Relaxed structures from a DFT study of Al on La's site next to Al on La's site in La2O3 (P-3m1)

They can include metastable forms, forms that only their symmetry keeps from distorting, and reference structures, such as a clean host or a free molecule. Many lattices were held, and may come from another functional. Learned potentials proposed many of the starting structures, and made any amorphous part.

A supercell with the defect (2 Al, 46 La and 72 O atoms, charge +1, net moment 1 μB), relaxed in HSE06:
120
Lattice="0 13.6321 0 11.8057 -6.816 0 0 -6.816 -12.254" pbc="T T T"
O 4.28 -6.93 -12.196
O 7.921 -6.859 -12.212
O 9.819 -3.391 -12.211
O 2.004 -2.998 -12.219
O 11.475 -0.189 -12.132
La 3.948 -4.533 -10.791
La 5.849 -1.111 -10.762
La 3.967 2.328 -10.77
La 1.972 5.71 -10.789
La 11.78 -11.422 -10.721
La 9.837 -7.97 -10.732
La 5.949 -7.909 -10.744
La 7.915 -4.577 -10.703
La 11.778 -4.523 -10.726
La 9.829 -1.192 -10.687
La 1.96 -1.114 -10.733
La 7.881 2.235 -10.728
O 1.982 -5.643 -10.159
O 1.973 1.247 -10.151
O 7.908 -9.159 -10.083
O 11.78 -9.153 -10.09
O 9.867 -5.698 -10.065
O 3.962 -2.277 -10.058
O 7.748 -2.309 -10.088
O 5.897 1.142 -10.12
O 3.955 4.564 -10.112
O 5.939 -5.608 -10.034
O 9.814 1.106 -10
O 0.046 4.51 -10.036
O 3.955 2.277 -8.366
O 1.976 5.75 -8.373
O 9.798 -7.98 -8.337
O 3.938 -4.545 -8.295
O 1.975 -1.089 -8.313
O 5.852 -1.083 -8.293
O 7.869 2.243 -8.252
O 11.802 2.151 -8.253
O 0.006 2.254 -8.255
O 6.006 -7.883 -8.237
O 7.941 -4.537 -8.227
O 9.82 -1.219 -8.207
La 11.798 -9.13 -7.67
La 3.898 -2.273 -7.666
La 7.749 -2.237 -7.663
La 1.994 1.18 -7.679
La 3.959 4.591 -7.687
La 2.012 7.951 -7.66
La 9.904 -5.769 -7.6
La 5.922 -5.622 -7.635
La 9.817 1.072 -7.609
La 5.877 1.177 -7.647
La 0.106 4.533 -7.629
La 7.893 4.505 -7.648
O 2.249 3.631 -6.29
O 11.721 -7.202 -6.226
O 9.769 -3.373 -6.183
O 5.887 -3.345 -6.15
O 1.965 -3.342 -6.128
O 7.814 -0.028 -6.084
O 3.798 0.129 -6.103
O 5.845 3.387 -6.123
O 9.875 3.428 -6.063
O 3.89 6.797 -6.098
O 8.079 -6.722 -5.961
O 0.006 6.588 -5.987
La 1.882 -1.083 -4.751
La 3.86 2.332 -4.741
La 1.965 5.631 -4.659
La 9.898 -7.939 -4.643
La 7.926 -4.597 -4.553
La 3.909 -4.49 -4.59
La 5.91 -1.12 -4.611
La 7.835 2.256 -4.577
La 11.788 2.301 -4.56
La 5.883 5.676 -4.579
La 9.891 -1.177 -4.541
O 1.536 1.383 -4.169
O 10.257 -5.39 -3.959
O 11.755 -2.792 -3.96
O 7.895 -2.305 -3.961
O 3.851 -2.189 -3.962
O 5.802 1.189 -3.958
O 7.854 4.53 -3.974
O 1.957 7.974 -3.976
O 5.903 7.983 -3.975
O 9.832 1.099 -3.944
O 3.95 4.509 -3.901
O 0.079 11.365 -3.868
Al -0.001 2.264 -3.802
Al 1.929 1.165 -2.363
O 1.874 5.697 -2.287
O 9.806 5.714 -2.256
O 7.929 -4.616 -2.196
O 9.904 -1.182 -2.166
O 5.944 -1.138 -2.239
O 1.958 -0.596 -2.221
O 3.468 2.023 -2.248
O 7.832 2.247 -2.153
O 5.894 5.692 -2.169
O 3.917 9.153 -2.169
O 11.784 2.294 -2.126
O 0.387 2.04 -2.003
La 7.858 4.548 -1.557
La 1.957 7.951 -1.562
La 7.868 -2.309 -1.532
La 3.897 -2.13 -1.546
La 5.755 1.138 -1.547
La 9.82 1.111 -1.508
La 3.844 4.515 -1.506
La 5.884 7.975 -1.533
La 0.018 11.461 -1.491
La 9.883 -5.746 -1.394
La 0.081 4.508 -1.389
O 5.66 3.318 -0.161
O 9.934 -3.547 -0.052
O 5.969 -3.415 -0.061
O 3.913 6.792 -0.066
O 1.968 10.511 -0.147
O 0.011 6.752 -0.018
O 7.924 6.814 -0.014
